DFT results

[r2SCAN+rVV10] polar Pca2₁ phase of HfO2 with 3.12 cat.% Ba and compensating vacancies on 1.56% of O sites, (001) film, equibiaxial strain +3%, one SQS realization, cell contents Hf31BaO63: effective coordination number around Ba = 7.0, average length of bonds to Ba = 2.624 angstrom, effective coordination number around Hf = 6.3, average length of bonds to Hf = 2.135 angstrom, effective coordination number around O = 3.2, average length of bonds to O = 2.137 angstrom
[r2SCAN+rVV10] polar Pca2₁ phase of Hf0.5Zr0.5O2 with 3.12 cat.% Ba and compensating vacancies on 1.56% of O sites, (001) film, equibiaxial strain +1%, one SQS realization, cell contents Zr16Hf15BaO63: effective coordination number around Ba = 7.0, average length of bonds to Ba = 2.606 angstrom, effective coordination number around Hf = 6.6, average length of bonds to Hf = 2.135 angstrom, effective coordination number around Zr = 6.6, average length of bonds to Zr = 2.150 angstrom
[r2SCAN+rVV10] monoclinic (P21/c) ZrO2 with Ba on 3.12% of the cation sites and compensating vacancies on 1.56% of the O sites, clamped to the polar phase's (111) plane at +1% biaxial strain, in its own lowest orientation, one quasi-random Zr31BaO63 cell: effective coordination number around Ba = 6.4, average length of bonds to Ba = 2.587 angstrom, effective coordination number around Zr = 6.6, average length of bonds to Zr = 2.133 angstrom, effective coordination number around O = 3.3, average length of bonds to O = 2.130 angstrom
[r2SCAN+rVV10] anatase TiO2 co-doped with 1 Ba on Ti and 2 F on O sites per 16 formula units, space group P-4m2, lowest-energy configuration sampled, fully relaxed at zero pressure (remark: not checked against measurements): effective number of nearest neighbors around Ba = 6, largest Ba displacement magnitude u_max from ideal positions = 0.00 angstrom, largest O displacement magnitude u_max from ideal positions = 0.69 angstrom, largest F displacement magnitude u_max from ideal positions = 0.95 angstrom
[r2SCAN+rVV10] anatase TiO2 supercell of 8 formula units with 1 Ti replaced by Ba and 2 H added interstitially, most stable of the configurations tested, unstressed, monoclinic Cm (remark: not checked against measurements): effective number of nearest neighbors around Ba = 5.9, largest Ba displacement magnitude u_max from ideal positions = 0.55 angstrom, largest O displacement magnitude u_max from ideal positions = 1.11 angstrom, mean H–X distance (X = bonded atom) = 0.967 angstrom, shortest H–ligand distance = 0.966 angstrom, effective number of nearest neighbors around H = 1
[r2SCAN+rVV10] layered perovskite Sr3Ti2O7 (Ruddlesden-Popper type) with Ba occupying 1 of the Sr sites in every 2 formula units, stress-free, space group Cmmm (remark: not checked against measurements): effective number of nearest neighbors around Ba = 12.0, largest Ba displacement magnitude u_max from ideal positions = 0.00 angstrom, mean Ti–X distance (X = bonded atom) = 1.962 angstrom, shortest Ti–ligand distance = 1.939 angstrom, effective number of nearest neighbors around Ti = 6, largest Ti displacement magnitude u_max from ideal positions = 0.07 angstrom
[r2SCAN+rVV10] t-ZrO2:Ba (P42/nmc) with 3.12% Ba on the cation sublattice and 1.56% charge-compensating V_O on the O sublattice, zero stress, one Zr31BaO63 special quasirandom structure (SQS): effective coordination number around Ba = 7.4, average length of bonds to Ba = 2.577 angstrom, effective coordination number around Zr = 6.5, average length of bonds to Zr = 2.149 angstrom, effective coordination number around O = 3.3, average length of bonds to O = 2.151 angstrom